Calculated properties

Pb4CdS3Se2 (R3m, rhombohedral) / DFT-r2SCAN / volume per atom: 26.4 A^3/atom